Computed values

formula	space group	case	functional	remark	result
the reaction CCHCH2CCCH2CHC* + O* → CCHCH2CCCHCHC* + OH* on Ir(211)	-	-	r²SCAN+rVV10//rev-vdW-DF2	the same calculation in rev-vdW-DF2 missed its lab check	barrier height from the separately adsorbed reactants 1.19 eV
a-InGaZnO4 (cooling rate 3 K/ps)	-	In atom (bonded to 5 O; 3.83 Å from the defect) at an O vacancy holding one H (charge +1; as H on metal; the missing O was bonded to 3 Ga; nearest metals Ga at 1.6 Å, Ga at 2.1 Å, Ga at 2.7 Å, Ga at 2.8 Å and In at 3.3 Å)	LAK on r²SCAN geometries	such values missed their lab check, which had only other elements; a learned potential made the glass; includes a lasting rearrangement of the glass	indium-115 quadrupolar coupling C_Q -293 MHz
short-circuited capacitor of tetragonal P4mm BaTiO3(001) with TiN(001) electrodes	-	16 cation planes thick, ending in TiO2 below and BaO above, rock-salt TiN strained to fit the film, abrupt single-domain model, polarized away from the top interface	TASK on r²SCAN+rVV10 geometries	not checked against measurements; the electrode is strained by up to 6.1%; carriers spilled into the film in r2SCAN+rVV10, so barriers and fields reflect a pinned band edge, not the interface; rough, as the potential in the film isn't linear	electric field in the film perpendicular to the interfaces (positive in the polarisation direction) 1.4 MV/cm
non-crystalline In–Ga–Zn oxide with [In]:[Ga]:[Zn] = 2:3:1	-	In atom (with a share of the trapped electrons; neighbours O at 2.14, 2.16, 2.17 and 2.28 Å; nearest metal In at 2.95 Å; 1.53 Å from the defect) at an O vacancy holding one H (charge -1; as H on metal; the missing O was bonded to 2 In, 1 Ga and 1 Zn; nearest metals In at 1.5 Å, In at 1.8 Å, In at 2.6 Å, In at 2.8 Å and Ga at 3.4 Å)	r²SCAN ΔSCF	not checked against measurements; a learned potential made the glass; metals trap two of the electrons, and in HSE06 such forms are almost never as stable as charge +1; without the cell's charged background, about 0.2 eV higher per unit of positive charge	ΔBE(In 3d) relative to the In mean in the defect-free film -0.29 eV
gas-phase electron-impact dissociative ionization e + SnCl4(NH3) → SnCl3(NH3)⁺ + Cl + 2e	-	-	r²SCAN-D4//ωB97X-D3(BJ)	not checked against measurements	thermochemical threshold at 0 K 10.47 eV
w-AlN:Sc with Sc at 41.7% of cation sites	-	(0001) monodomain film, in-plane biaxial strain 0%, a single quasi-random Al28Sc20N48 configuration	GGA-PBEsol	not checked against measurements; functionals disagree widely	effective piezoelectric coefficient d33,f of a clamped film along the film normal 22.40 pm/V
interstitial H in amorphous Ga-Zn oxide (Ga:Zn = 1:2)	-	156-atom sample no. 6, Fermi level at the conduction band minimum, against ½H2	HISS	a learned potential made the glass; the activation energy is too high, to judge by measurements; a lower path may be missing	formation plus migration energy for long-range diffusion, from the lowest-energy site, charge state +1 1.14 eV
OH⁻ attack in aqueous solution that breaks the Si–Si bond of Si(OH)-Si below the dimer of a nine-atom Si(100) cluster passivated with hydrogen	-	associative pathway, 3 additional explicit waters, etchant concentration 1 mol/L	ωB97M-V/SMD//B3LYP-D4	this method missed its lab check	Eel(reactant complex) − Eel(separated reactants) -81.9 kJ mol⁻¹; ΔE_elec of TS1 (Si–O formation, H transfer) vs. separated reactants -36.3 kJ mol⁻¹; electronic energy change from the separated reactants to the first intermediate (adduct) -71.9 kJ mol⁻¹; electronic energy of the second transition state (Si–Si bond breaking) with respect to the isolated reactants -65.2 kJ mol⁻¹; electronic energy change from the isolated reactants to the second intermediate (bond cleaved, center bearing a new group) -86.7 kJ mol⁻¹; E_elec(TS3, H transfer) − ΣE_elec(isolated reactants) -60.5 kJ mol⁻¹
amorphous In-Ga-Zn oxide (In:Ga:Zn = 4:1:1)	-	Ga atom (bonded to 4 O at 1.81 to 1.91 Å), defect-free, quenched sample 2	HSE06 on r²SCAN geometries	such values missed their lab check; a learned potential made the glass	C_Q (e²qQ/h) of ⁷¹Ga 18.0 MHz
WC (tungsten monocarbide)	P-6m2	free-standing [2-1-10] nanowire (d = 0.43 nm), 4 atoms per unit cell, composition W2C2	r2SCAN meta-GGA	partly reconstructed from the ideal cut; another spin state competes	electronic density of states at the Fermi energy, N(EF) 0.500 states/(eV atom)
fcc Cu(111) / D022 Al3Nb(112) junction	-	bottom-to-top order, 15:3 surface-cell match, maximum strain 2.1%, 11° twist between close-packed rows of successive crystals	RPBE	the same calculation in r2SCAN missed its lab check; an idealized interface	interfacial work of adhesion, Al3Nb overlayer on Cu 2.24 J/m²
aqueous cleavage of the Si-C bond of Si(OH)3-CH2NH2 (a cluster model of a low-k film, as made or after a plasma) by OH⁻	-	associative pathway, 3 additional explicit waters, etchant concentration 1 mol/L	r²SCAN-D4/SMD//B3LYP-D4	this method missed its lab check	Gibbs free energy barrier at 25 °C (largest rise from the reactants or any preceding minimum) 104.3 kJ mol⁻¹; log10 of the Eyring rate constant per bond (s⁻¹) at 25 °C and 1 M etchant -5.5
the reaction HCO* → CH* + O* on Mo(111)	-	-	rev-vdW-DF2	-	C-O bond length in the transition state (breaking bond) 1.81 Å; abs(ν_imag) at the TS, rigid slab 481 1/cm; net Bader charge of the adsorbate at the transition state -1.47 e; ZPVE correction to the forward barrier height -0.03 eV
amorphous Si3N4 film surface with NH2 and NH site densities of 4.3 and 4.3 nm⁻², respectively	-	bis(diethylamino)silane adsorbed, 2.33 nm² of surface per supercell	transition-state theory on rev-vdW-DF2//r²SCAN+rVV10	not checked against measurements; one patch of a glass that a learned potential made; the slab has a lower form	molecular desorption activation energy from the local Arrhenius slope at 250 °C 0.70 eV; log10 of the rate coefficient for molecular desorption in s⁻¹ at 150 °C 10.6; log10 of the rate coefficient for molecular desorption in s⁻¹ at 250 °C 12.2
bare (-111) surface of monoclinic HfO2	-	surface O atom (bonded to 2 Hf, and to C of the adsorbate; level with the adsorbate-free surface's top heavy atom) beside intact adsorbed acetylacetone (enol), coverage = 0.76/nm2	r²SCAN+rVV10	at best metastable, as a reacted form is lower	minimum O–Hf bond length 2.12 Å; d_max(O–Hf) 2.21 Å; interatomic distance of the O-C bond (substrate to adsorbate) 1.40 Å
the gas-phase ion-pair formation e⁻ + Ru(dmbd)(CO) → Ru(CO)⁻ + dmbd⁺ + e⁻	-	dmbd: 2,3-dimethylbutadiene	B2GP-PLYP-D3(BJ)//ωB97X-D3(BJ)	not checked against measurements; spin-contaminated	thermochemical threshold at 0 K 10.34 eV
V_O filled by one H in amorphous In-Ga-O, In:Ga = 1:5	-	H attached to Ga (1.57 Å) and a second Ga (2.03 Å), 2.50 Å from the closest O, charge state q = -1	r2SCAN meta-GGA	a learned potential made the glass; this method's wavenumbers just missed their lab check	highest-frequency H vibrational mode (harmonic) 1830 1/cm; Bader charge on H -0.47 e
isolated He⁰–Hf⁰ atom pair	-	lowest state found, φ defined by V(r) = (Z_1Z_2e²/4πε_0r)φ(r)	scalar-relativistic r²SCAN	not checked against measurements; lacks spin-orbit coupling, which matters here	interatomic screening function at 2 Å separation 0.000470; interatomic screening function at 2.2 Å separation 0.000364; interatomic screening function at 2.4 Å separation 0.000299; interatomic screening function at 2.6 Å separation 0.000249; interatomic screening function at 2.8 Å separation 0.000210; interatomic screening function at 3 Å separation 0.000178
the gas-phase dissociative ionization e⁻ + In(vinyl)3 → In(vinyl)2 + C2H3⁺ + 2 e⁻	-	-	PBE0-D3(BJ)//ωB97X-D3(BJ)	not checked against measurements	thermochemical threshold at 0 K 11.67 eV
NiAl (nickel monoaluminide)	Pm-3m	free-standing [111] nanowire (d = 0.85 nm), 24 atoms per unit cell, composition Al12Ni12	r2SCAN meta-GGA	-	bond deficit of the ideal cut normalised to the bulk bond count (r_cut = 2.97 Å) 29 %; fraction of undercoordinated atoms in the ideal bulk-cut structure 75 %
gaseous AlMe2(OiPr)	-	name: isopropoxodimethylaluminium (DMAI)	ωB97M-V//ωB97X-D3(BJ)	-	positive-ion energy change on relaxing from the neutral's geometry -0.70 eV
a-SiO2 (4.1 OH/nm²)	-	reaction O-H* + Hf(NMe2)4 → O-Hf(NMe2)3* + HNMe2 (Hf(NMe2)4 = tetrakis(dimethylamido)hafnium) at a full inhibitor layer of butylphosphonic acid (bound by BuPO3H2 + OH* → PC4H10O3* + H2O; 3.4 per nm²), less one molecule per cell,, 1.45 nm² of surface per supercell	optB88-vdW//r²SCAN+rVV10	not checked against measurements; a higher saddle may lie on the way; an unconfirmed saddle; one patch of a glass that a learned potential made; the slab has a lower form	ΔE‡ relative to the separated reactants -1.39 eV; activation energy from the adsorbed state 0.37 eV
amorphous In-Zn mixed oxide with a molar In-to-Zn ratio of 1:3	-	O atom (neighbours Zn at 1.96 Å (which has 3 O), Zn at 1.98 Å (4 O), Zn at 2.05 Å (4 O), Zn at 2.18 Å (4 O); 2.46 Å from the defect) at an O vacancy (charge +1; the missing O was bonded to 4 Zn; nearest metals Zn at 1.9 Å, Zn at 2.1 Å, Zn at 2.3 Å, Zn at 2.4 Å and Zn at 3.4 Å)	HSE06 on r²SCAN geometries	a learned potential made the glass; the structure isn't a minimum in HSE06; it may ionize in a larger cell; this form is never the stable one in HSE06	local s spin magnetization inside the PAW sphere 0.008 electrons; atomic p spin population (PAW sphere) 0.035 electrons
non-crystalline In–Ga–Zn oxide with [In]:[Ga]:[Zn] = 1:1:4	-	Ga atom (bonded to 4 O; 3.70 Å from the defect) at an O vacancy (charge +2; the missing O was bonded to 1 In, 1 Ga and 2 Zn; nearest metals Zn at 1.7 Å, Zn at 2.1 Å, Ga at 2.3 Å, In at 2.7 Å and Zn at 3.1 Å)	r2SCAN meta-GGA	not checked against measurements; a learned potential made the glass; without the cell's charged background, about 0.2 eV higher per unit of positive charge; with the core hole its sign may differ	initial-state Ga 1s core-level binding energy shift relative to the Ga average in the defect-free film -0.04 eV; initial-state Ga 1s core-level shift (CLS) from the same atom's binding energy in the pristine structure 0.05 eV